Computed values

Compound; Space group; Method; Remark; Energy of mixing from BaZnGe and BaMgGe in the P63/mmc structure [meV/atom]
ordered BaMg0.5Zn0.5Ge; C2/m, monoclinic; DFT-HSE06; doubtful: it includes the strain energy of another functional's geometry; 11.09